Computed values

1. α-Al2O3 (R-3c), interstitial N, charge +2, spin 1/2, about C1 symmetry, nucleus: Al with 6 O at 1.79 to 2.13 Å, 2.91 Å from the atom with the most spin: PBEsol on HSE06 geometries (remark: a lower, rearranged state exists) e²qQ/h of ²⁷Al 7.23 MHz, net unpaired spin inside the atomic Voronoi polyhedron 0.007 electrons
2. Si-N bond scission by aqueous HF in Si(OH)3-NHSiH3 (a model cluster for Si3N4), extra explicit waters: 3, etchant: 1 M, mechanism: associative: ωB97M-V/C-PCM//B3LYP-D4 (remark: this method missed its lab check) ΔG of the reactant complex vs. separated reactants (25 °C) 19.5 kJ mol⁻¹, Gibbs free energy change at 25 °C from the separated reactants to transition state 1 (Si-F bond-forming step) 48.4 kJ mol⁻¹, ΔG(INT) vs. separated reactants (adduct, 25 °C) -11.1 kJ mol⁻¹, Gibbs free energy of TS2 (Si–N bond cleavage) relative to the separated reactants at 25 °C -3.0 kJ mol⁻¹, relative free energy of the product complex (PC) at 25 °C, with the sum of the isolated reactants set to zero -36.6 kJ mol⁻¹
3. Nb3Cl8 (P-3m1): r2SCAN+rVV10//rev-vdW-DF2 (remark: not checked against measurements; open d shells are described poorly without a U) heat of formation at 298 K from solid niobium and Cl2 gas at 1 bar, with harmonic phonons -1.638 eV per atom
4. atomic N adsorbed on bare Si0.5Ge0.5(100), with buckled dimers (p(2×2)), coverage 0.82 per nm²: r2SCAN+rVV10 (remark: this method missed its lab check; the gap nearly closes, so it's sensitive to the cell and method; one random arrangement of the alloy; a bond of the surface opens) adsorption energy (negative if bound) -5.19 eV, adsorption energy referenced to half a gas-phase N2 molecule -0.39 eV
5. reaction Ir(C2H4)2(Cp)* → Ir(C2H4)(Cp)* + C2H4* on Al/Ir-terminated IrAl(110): RPBE//rev-vdW-DF2 (remark: only an estimate, as no saddle converged; the reactant is unbound in this method, so this means little) activation energy from the adsorbed reactant 2.09 eV
6. zinc blende AlSb, P_Sb center, neutral charge state: HSE06 (partly with r2SCAN force constants) + T-matrix (remark: not checked against measurements) ν_res for phonon scattering 3.2 THz
7. a-HfO2 with a surface OH coverage of 6.7 per nm², bis(dimethylamino)dimethylsilane adsorbed, A = 1.19 nm², P = 10 Pa: transition-state theory on r2SCAN+rVV10 (remark: not checked against measurements; one patch of a glass that a learned potential made) base-10 logarithm of the equilibrium fractional coverage of the intact adsorbate at 250 °C, without reactions -5.0
8. vacuum-separated ZrO2 (110) slab containing 4 cation planes and constructed from the nonpolar orthorhombic structure (space group Pbcn), indexed in a 5.0 × 5.6 × 5.2 Å basis, double-sided H2O adsorption, 2 per side per 39 Å² cell: LDA on r2SCAN+rVV10 geometries (remark: the same calculation in r2SCAN+rVV10 missed its lab check; the Pbcn crystal isn't quite a minimum; it may have no barrier to the lower form; only metastable) surface energy (mean of both faces, relative to the crystal and free H2O at 0 K) -0.17 J m-2, adsorption energy per H2O relative to the bare film (negative if favorable) -1.983 eV